Relaxed structures from a DFT study of the P vacancy at the perfect screw dislocation in InP (F-43m)

They can include metastable forms and reference structures, such as a clean host or a free molecule. Learned potentials proposed many of the starting structures, and made any amorphous part.

The defect in the dipole's cell (In288P287, charge -2, net moment 1 μB), relaxed in r2SCAN:
575
Lattice="22.1075 -20.4519 2.0873 21.4886 20.4519 -2.0897 0 0 16.707" pbc="T T T"
In 31.324 10.63 -1.013
P 14.397 9.736 -0.809
P 28.907 9.812 -0.795
In 14.393 7.183 -0.714
P 26.51 6.41 -0.613
P 21.652 9.802 -0.569
In 16.804 10.603 -0.639
In 24.064 10.669 -0.612
P 16.801 13.155 -0.598
In 26.462 14.099 -0.631
P 19.257 6.375 -0.55
In 21.667 7.244 -0.529
P 24.051 13.23 -0.532
In 19.201 14.028 -0.499
P 19.181 16.58 -0.328
In 21.574 17.463 -0.309
P 39.95 -0.478 0.05
In 42.333 0.414 0.043
P 21.478 20.01 -0.008
In 34.856 0.362 0.106
In 6.012 0.498 0.114
In 31.837 0.169 0.274
In 14.697 -3.074 0.408
In 29.186 -2.9 0.444
P 5.917 3.039 0.418
In 37.419 3.777 0.497
P 12.345 -4.048 0.74
P 35.028 2.926 0.723
In 8.326 3.858 0.675
P 31.648 -7.163 0.817
In 12.283 -6.569 0.825
P 8.332 6.424 0.773
In 32.559 7.205 0.93
P 10.752 9.797 0.993
P 32.551 9.776 1.039
In 10.749 7.234 1.115
P 9.837 -7.257 1.192
In 34.027 -6.212 1.196
P 33.973 -3.628 1.195
In 30.205 3.818 1.228
P 30.144 6.39 1.219
In 13.171 10.629 1.229
In 27.702 10.681 1.32
P 13.232 2.893 1.37
P 15.619 6.341 1.409
P 27.697 13.25 1.419
P 11.147 -0.612 1.521
In 18.03 7.206 1.522
In 25.297 7.266 1.476
P 18.021 9.762 1.465
P 25.285 9.829 1.462
In 20.429 10.632 1.522
In 15.57 14.016 1.475
In 7.336 -2.88 1.572
P 27.778 2.994 1.601
In 15.631 3.784 1.572
P 22.883 6.402 1.564
P 20.416 13.189 1.586
In 22.821 14.061 1.577
P 4.94 -3.791 1.654
In 36.392 -3.013 1.678
P 20.503 2.967 1.724
In 22.911 3.843 1.708
P 22.787 16.615 1.761
In 27.83 0.427 1.915
P 25.417 -0.411 2.026
In 13.458 0.385 1.997
In 20.605 0.421 2.038
P 18.207 -0.463 2.099
P 36.294 -0.464 2.093
In 38.699 0.397 2.148
In 2.368 0.453 2.096
P 7.23 -0.357 2.179
P 20.798 -17.487 2.422
In 23.197 -16.602 2.421
P 23.113 -3.829 2.37
In 18.283 -3.013 2.373
In 25.522 -2.947 2.414
P 15.883 -3.893 2.521
P 38.665 2.94 2.542
In 4.715 3.878 2.524
P 23.182 -14.045 2.568
In 18.337 -13.248 2.62
In 25.589 -13.172 2.64
In 20.743 -9.816 2.612
P 20.735 -7.258 2.551
In 23.145 -6.382 2.55
P 15.932 -14.108 2.737
P 18.335 -10.687 2.674
P 25.595 -10.612 2.661
P 28.013 -7.171 2.697
In 15.892 -6.45 2.665
P 30.488 -3.741 2.653
In 11.033 -3.02 2.7
In 28.004 -9.726 2.796
P 9.553 3.125 2.835
In 13.484 -9.866 2.895
P 13.488 -7.306 2.927
In 30.437 -6.299 2.87
In 33.794 3.803 2.872
P 33.783 6.371 2.989
In 31.34 0.542 3.148
In 9.479 0.589 3.091
In 31.332 10.657 3.161
P 35.272 -7.269 3.26
In 8.625 -6.337 3.324
P 11.985 6.353 3.256
In 28.934 7.242 3.34
In 32.903 -2.989 3.437
P 31.368 3.092 3.366
In 11.989 3.783 3.382
P 14.381 9.768 3.364
P 28.917 9.815 3.377
P 8.659 -3.76 3.523
In 14.396 7.208 3.462
In 16.797 10.611 3.538
In 26.458 14.088 3.539
P 19.246 6.359 3.629
P 26.512 6.42 3.554
In 21.658 7.234 3.646
P 21.648 9.793 3.609
In 24.059 10.66 3.564
P 16.787 13.166 3.576
P 24.048 13.22 3.644
P 37.685 -3.886 3.719
P 16.855 2.924 3.711
In 26.546 3.858 3.668
In 19.193 14.034 3.68
In 3.697 -2.954 3.791
P 24.132 3.001 3.806
In 19.269 3.801 3.785
In 40.074 -3.013 3.862
P 19.167 16.588 3.86
In 21.564 17.468 3.88
P 21.826 -0.439 4.131
P 29.061 -0.358 4.052
In 16.898 0.386 4.124
In 24.217 0.452 4.089
P 14.457 -0.485 4.243
P 40.006 -0.465 4.166
P 3.526 -0.418 4.176
In 42.389 0.418 4.197
P 21.461 20.015 4.2
In 35.271 0.378 4.302
In 5.898 0.454 4.256
In 21.9 -2.986 4.436
P 24.423 -17.452 4.49
In 19.576 -16.644 4.541
P 19.499 -3.869 4.469
P 26.755 -3.78 4.55
In 19.523 -6.423 4.636
In 14.63 -3.031 4.582
In 29.17 -2.88 4.611
P 5.941 3.017 4.598
P 19.561 -14.083 4.692
P 26.804 -14.019 4.735
In 21.965 -13.208 4.665
P 21.962 -10.649 4.703
In 24.372 -9.774 4.737
P 17.118 -7.296 4.738
P 24.366 -7.216 4.66
P 32.971 -0.631 4.744
In 37.425 3.778 4.678
In 17.122 -9.854 4.777
In 26.779 -6.335 4.751
In 14.713 -13.275 4.86
In 29.212 -13.162 4.916
P 14.717 -10.718 4.943
P 29.212 -10.61 4.903
P 12.19 -3.778 4.889
P 35.032 2.9 4.884
In 8.324 3.965 4.897
P 31.642 -7.243 5.007
In 12.228 -6.375 4.993
P 8.316 6.496 4.965
In 31.634 -9.794 5.133
In 32.545 7.221 5.115
P 10.753 9.79 5.181
P 32.546 9.788 5.216
In 10.755 7.233 5.294
P 9.831 -7.222 5.372
In 34.092 -6.549 5.382
P 34.148 -4.037 5.447
P 30.128 6.416 5.427
In 30.132 3.844 5.498
In 13.176 10.592 5.453
In 27.693 10.677 5.487
P 13.216 2.832 5.584
P 15.607 6.325 5.586
P 18.015 9.758 5.639
P 25.281 9.82 5.637
P 27.681 13.239 5.596
In 7.357 -2.925 5.725
P 22.881 6.4 5.738
In 18.022 7.197 5.7
In 25.294 7.258 5.651
In 20.427 10.63 5.698
In 15.578 13.992 5.674
P 4.946 -3.807 5.827
In 36.491 -3.075 5.834
P 27.72 3.029 5.784
In 15.618 3.759 5.763
P 20.415 13.189 5.762
In 22.824 14.063 5.753
P 20.505 2.966 5.895
In 22.913 3.843 5.879
P 22.794 16.62 5.938
In 9.452 0.552 6.045
In 27.803 0.483 6.08
P 18.199 -0.476 6.192
P 25.398 -0.399 6.209
In 20.589 0.417 6.171
P 36.559 -0.543 6.266
P 7.112 -0.417 6.311
In 2.363 0.45 6.318
In 38.885 0.391 6.322
In 13.358 0.349 6.432
In 18.265 -3.021 6.529
P 20.811 -17.487 6.598
In 23.206 -16.606 6.596
P 23.111 -3.828 6.553
In 25.519 -2.937 6.592
P 23.187 -14.05 6.744
P 20.733 -7.258 6.735
In 23.143 -6.382 6.732
P 15.868 -3.906 6.652
P 38.686 2.925 6.709
In 4.712 3.874 6.678
In 18.337 -13.248 6.799
In 25.592 -13.175 6.82
P 25.585 -10.62 6.838
In 20.742 -9.817 6.793
In 15.889 -6.461 6.824
P 30.405 -3.806 6.805
P 15.931 -14.111 6.925
P 18.334 -10.687 6.859
P 27.989 -7.206 6.869
In 13.479 -9.863 7.035
In 27.999 -9.76 6.97
P 13.476 -7.303 7.024
In 30.41 -6.357 7.039
P 32.95 -0.63 7
P 9.541 2.989 6.967
In 11.039 -3.128 7.133
In 33.738 3.762 7.052
P 33.767 6.34 7.155
In 31.323 10.642 7.347
In 32.836 -3.149 7.41
P 11.97 6.345 7.434
P 35.28 -7.314 7.539
In 8.605 -6.358 7.515
In 11.941 3.781 7.537
In 28.904 7.284 7.523
P 11.151 -0.61 7.612
P 31.328 2.989 7.563
In 14.392 7.181 7.648
P 14.39 9.736 7.566
P 28.9 9.84 7.559
P 8.611 -3.797 7.737
P 26.499 6.423 7.74
In 16.801 10.598 7.722
In 24.068 10.664 7.741
In 26.465 14.092 7.722
P 19.26 6.373 7.806
In 21.673 7.239 7.827
P 21.655 9.798 7.786
P 16.791 13.152 7.77
P 24.053 13.225 7.822
P 37.67 -3.912 7.943
P 16.893 2.937 7.894
In 26.523 3.863 7.884
In 19.194 14.027 7.862
In 3.708 -2.944 7.965
P 24.112 3 7.99
In 19.297 3.82 7.964
P 19.162 16.579 8.048
In 40.057 -3.024 8.06
In 21.559 17.459 8.058
P 28.883 -0.435 8.224
In 35.126 0.308 8.233
P 21.761 -0.437 8.306
In 17.113 0.408 8.3
In 24.157 0.449 8.258
P 14.776 -0.529 8.397
P 39.979 -0.484 8.429
P 3.605 -0.405 8.368
In 42.357 0.41 8.416
P 21.456 20.004 8.384
In 6.006 0.494 8.475
In 31.22 0.551 8.481
P 19.467 -3.867 8.64
In 21.87 -2.985 8.604
P 24.418 -17.451 8.674
In 19.587 -16.639 8.716
P 26.73 -3.808 8.722
In 21.967 -13.213 8.84
P 24.355 -7.23 8.838
In 19.505 -6.423 8.813
In 14.699 -3.071 8.763
In 29.149 -2.938 8.816
P 5.915 3.035 8.777
In 37.396 3.734 8.831
P 19.563 -14.084 8.868
P 26.805 -14.021 8.915
P 21.959 -10.656 8.881
In 24.368 -9.784 8.917
P 17.096 -7.292 8.917
In 26.767 -6.357 8.928
In 14.692 -13.267 9.037
In 17.103 -9.854 8.956
P 35 2.819 9.016
In 8.324 3.853 9.032
In 29.207 -13.146 9.128
P 14.688 -10.697 9.118
P 29.211 -10.596 9.094
P 12.347 -4.044 9.095
P 8.33 6.418 9.132
P 31.627 -7.229 9.186
In 12.285 -6.564 9.181
In 31.64 -9.786 9.317
In 32.56 7.214 9.293
P 10.749 9.785 9.361
P 32.553 9.784 9.396
P 9.838 -7.247 9.548
In 10.748 7.224 9.476
In 34.032 -6.4 9.573
P 34.011 -3.834 9.612
P 30.12 6.482 9.598
In 13.164 10.627 9.614
P 13.234 2.894 9.728
In 30.14 3.942 9.655
In 27.703 10.682 9.687
P 15.619 6.343 9.77
In 25.301 7.265 9.843
P 18.021 9.761 9.823
P 25.286 9.828 9.821
P 27.699 13.251 9.777
In 15.558 14.02 9.842
In 7.337 -2.881 9.927
P 11.15 -0.61 9.875
In 15.634 3.785 9.93
P 22.887 6.398 9.924
In 18.032 7.204 9.879
In 20.431 10.63 9.876
P 20.416 13.186 9.941
In 22.822 14.057 9.931
P 4.942 -3.797 10.009
In 36.42 -3.032 10.013
P 27.747 3.009 9.957
P 20.511 2.964 10.085
In 22.921 3.839 10.08
P 22.785 16.61 10.117
In 27.695 0.441 10.289
P 36.22 -0.503 10.422
P 25.316 -0.422 10.385
In 13.462 0.386 10.353
In 20.614 0.419 10.412
P 18.213 -0.464 10.46
P 7.232 -0.358 10.536
In 2.35 0.447 10.468
In 38.642 0.364 10.499
P 23.078 -3.843 10.716
In 18.285 -3.015 10.73
P 20.802 -17.491 10.782
In 23.2 -16.605 10.78
In 25.479 -2.957 10.754
P 23.179 -14.05 10.925
P 20.721 -7.272 10.905
In 23.129 -6.394 10.905
P 15.884 -3.893 10.877
P 38.633 2.912 10.887
In 4.71 3.876 10.881
In 18.321 -13.27 10.973
In 25.586 -13.178 10.997
P 18.323 -10.706 11.028
P 25.585 -10.62 11.018
In 20.731 -9.831 10.967
P 27.993 -7.188 11.05
In 15.893 -6.45 11.021
P 30.436 -3.77 10.98
P 15.915 -14.145 11.083
In 11.036 -3.018 11.055
In 27.994 -9.739 11.154
In 30.413 -6.319 11.221
P 9.553 3.126 11.191
In 33.782 3.741 11.215
In 13.486 -9.863 11.252
P 13.489 -7.305 11.283
In 31.317 0.515 11.346
P 33.784 6.323 11.325
In 9.481 0.59 11.444
In 31.334 10.657 11.522
P 11.986 6.355 11.617
P 35.254 -7.269 11.689
In 8.627 -6.335 11.681
In 32.842 -2.975 11.715
P 31.355 3.063 11.693
In 11.989 3.784 11.739
In 28.932 7.253 11.75
P 14.379 9.776 11.739
In 14.395 7.214 11.824
P 28.917 9.823 11.753
P 8.663 -3.758 11.878
P 26.514 6.418 11.925
In 16.797 10.617 11.894
In 24.061 10.659 11.921
P 16.784 13.171 11.936
In 26.461 14.087 11.895
P 19.25 6.356 11.984
In 21.661 7.231 12.003
P 21.65 9.79 11.962
P 24.051 13.218 11.997
In 19.19 14.037 12.033
P 37.626 -3.883 12.111
In 3.696 -2.959 12.145
P 16.86 2.921 12.066
In 19.273 3.798 12.144
In 26.566 3.854 12.058
In 40.023 -3.015 12.232
P 24.149 2.996 12.18
P 19.154 16.591 12.211
In 21.552 17.467 12.23
P 29.029 -0.356 12.333
P 3.527 -0.423 12.535
P 21.843 -0.438 12.512
In 16.903 0.384 12.483
In 24.242 0.448 12.504
P 21.442 20.014 12.543
P 14.461 -0.485 12.599
P 39.896 -0.472 12.566
In 42.303 0.403 12.573
In 5.898 0.455 12.611
In 35.041 0.267 12.671
P 19.5 -3.873 12.826
In 21.902 -2.987 12.798
P 24.417 -17.456 12.851
In 19.549 -16.662 12.89
P 26.707 -3.789 12.877
In 14.634 -3.032 12.939
In 29.107 -2.874 12.926
P 32.761 -0.765 12.931
P 19.545 -14.1 13.046
In 21.952 -13.22 13.02
P 24.354 -7.224 13.012
In 19.521 -6.428 12.993
P 5.942 3.019 12.953
In 37.383 3.737 13.029
P 26.802 -14.021 13.092
P 21.951 -10.66 13.058
In 17.117 -9.864 13.132
In 24.362 -9.781 13.093
P 17.116 -7.305 13.093
In 26.766 -6.337 13.103
In 14.706 -13.297 13.211
P 12.193 -3.778 13.244
P 34.998 2.834 13.23
In 29.21 -13.159 13.272
P 14.714 -10.736 13.294
P 29.211 -10.606 13.259
In 12.23 -6.374 13.349
In 8.325 3.971 13.252
P 8.319 6.504 13.32
P 31.634 -7.226 13.356
In 31.631 -9.776 13.489
In 32.554 7.192 13.462
P 10.753 9.811 13.535
In 10.756 7.251 13.649
P 32.549 9.766 13.564
P 9.833 -7.222 13.728
In 34.05 -6.432 13.788
P 30.156 6.344 13.794
In 13.166 10.642 13.812
P 34.01 -3.913 13.859
P 13.215 2.831 13.937
In 30.218 3.745 13.906
P 15.61 6.321 13.936
In 27.692 10.68 13.857
In 25.295 7.257 14.017
P 18.019 9.758 13.989
P 25.28 9.82 13.997
In 20.429 10.632 14.048
P 27.68 13.241 13.957
In 15.571 14.02 14.026
In 7.361 -2.925 14.078
In 15.617 3.756 14.114
P 22.881 6.399 14.097
In 18.023 7.198 14.051
P 20.42 13.19 14.108
In 22.827 14.065 14.102
P 4.951 -3.808 14.179
In 36.383 -3.056 14.225
P 27.773 3.007 14.157
In 22.92 3.842 14.243
P 20.51 2.964 14.253
P 22.8 16.622 14.279
In 9.456 0.554 14.397
In 20.598 0.415 14.542
In 27.971 0.462 14.496
P 18.207 -0.478 14.553
P 25.513 -0.388 14.598
P 36.299 -0.534 14.733
P 7.117 -0.416 14.662
In 38.677 0.357 14.723
In 2.349 0.451 14.664
In 13.354 0.348 14.784
In 23.184 -16.615 14.95
P 23.125 -3.823 14.912
In 18.27 -3.023 14.888
P 20.783 -17.496 14.953
P 15.872 -3.909 15.008
In 25.537 -2.931 14.952
In 4.709 3.881 15.029
P 23.18 -14.056 15.098
In 20.737 -9.821 15.149
P 20.735 -7.261 15.091
In 23.146 -6.379 15.088
P 30.356 -3.736 15.078
P 38.646 2.913 15.072
In 18.321 -13.265 15.155
In 25.587 -13.173 15.174
P 18.329 -10.7 15.214
P 25.588 -10.615 15.191
P 28.004 -7.182 15.216
In 15.889 -6.465 15.179
P 15.917 -14.142 15.276
In 28.001 -9.738 15.323
P 9.542 2.991 15.319
In 13.479 -9.873 15.386
P 13.476 -7.311 15.377
In 30.424 -6.281 15.373
In 33.744 3.741 15.415
In 11.038 -3.129 15.486
In 32.632 -2.462 15.546
P 33.773 6.325 15.506
P 11.971 6.349 15.784
P 35.263 -7.259 15.909
In 8.605 -6.359 15.871
P 31.435 2.727 15.92
In 11.941 3.785 15.888
In 28.927 7.249 15.874
P 11.148 -0.612 15.965
P 8.611 -3.798 16.091
P 16.89 2.935 16.244
In 26.548 3.846 16.236
P 37.648 -3.889 16.299
In 3.712 -2.941 16.311
P 24.13 2.995 16.346
In 19.29 3.823 16.313
In 40.037 -3.022 16.412
P 29.219 -0.377 16.636
In 24.214 0.443 16.62
P 14.77 -0.532 16.748
P 3.612 -0.401 16.705
P 21.802 -0.431 16.666
In 17.104 0.407 16.65
P 24.414 -17.449 17.023
P 19.482 -3.861 16.997
In 21.889 -2.979 16.965
In 19.554 -16.656 17.07
P 26.765 -3.788 17.084
P 19.555 -14.095 17.222
In 21.959 -13.216 17.191
P 21.962 -10.656 17.233
P 24.372 -7.22 17.191
In 19.51 -6.419 17.167
P 26.81 -14.012 17.266
In 17.104 -9.853 17.309
In 24.372 -9.776 17.268
P 17.1 -7.29 17.271
In 26.787 -6.34 17.277
In 14.692 -13.274 17.389
P 29.225 -10.572 17.444
In 29.212 -13.126 17.479
P 14.689 -10.701 17.47
In 31.65 -9.729 17.663
